First-principles data

crystal; symmetry; measured; method; result
BaPdPb; P2_13, cubic; -; r2SCAN+rVV10; "density ρ 7.94 g/cc; E_hull (compound itself excluded from the hull) 55 meV per atom; atomisation energy per atom 3.91 eV per atom; electronic DOS g(E_F) 0.23 per eV per atom"
Ti4NbC4N; C2/m; -; r²SCAN; "density ρ 5.62 g/cc; E_hull (compound itself excluded from the hull) 4 meV per atom; atomisation energy per atom 7.18 eV per atom; electronic DOS g(E_F) 0.28 per eV per atom"
Ba2Mg(BO3)2; R-3m, rhombohedral; -; r²SCAN; "density ρ 5.05 g/cc; E_hull (compound itself excluded from the hull) -32 meV per atom; atomisation energy per atom 6.22 eV per atom"
KCeNiAcO6; F-43m, cubic; -; r2SCAN+rVV10; "density ρ 7.07 g/cc; E_hull (compound itself excluded from the hull) 80 meV per atom; atomisation energy per atom 5.70 eV per atom"
LaIr2Si2; I4/mmm, tetragonal; -; r²SCAN; "density ρ 10.90 g/cc; E_hull (compound itself excluded from the hull) -89 meV per atom; atomisation energy per atom 6.63 eV per atom; electronic DOS g(E_F) 0.31 per eV per atom"
CrSeCl; Pmma, orthorhombic; -; r2SCAN+rVV10; "density ρ 4.36 g/cc; atomisation energy per atom 3.72 eV per atom"
Au3GaSb2; P-62m, hexagonal; -; r2SCAN+rVV10; "density ρ 11.45 g/cc; E_hull (compound itself excluded from the hull) 74 meV per atom; atomisation energy per atom 3.37 eV per atom; electronic DOS g(E_F) 0.33 per eV per atom"
ScRuP; P-62m; -; r2SCAN+rVV10; "density ρ 6.63 g/cc; E_hull (compound itself excluded from the hull) -165 meV per atom; atomisation energy per atom 6.12 eV per atom; electronic DOS g(E_F) 0.29 per eV per atom"
CaMgGa; P-62m, hexagonal; -; r²SCAN; "density ρ 3.07 g/cc; E_hull (compound itself excluded from the hull) -19 meV per atom; atomisation energy per atom 2.61 eV per atom; electronic DOS g(E_F) 0.50 per eV per atom"
rock-salt YS; Fm-3m, cubic; density = 4.83 g/cm³; r²SCAN; "density ρ 4.76 g/cc; E_hull (compound itself excluded from the hull) -45 meV per atom; electronic DOS g(E_F) 0.45 per eV per atom"
PSBr; Ama2, orthorhombic; -; r2SCAN+D4; "density ρ 2.73 g/cc; E_hull (compound itself excluded from the hull) 34 meV per atom"
PtSnSe; Pca2_1, orthorhombic; -; r²SCAN; "density ρ 10.35 g/cc; E_hull (compound itself excluded from the hull) -105 meV per atom; atomisation energy per atom 4.46 eV per atom"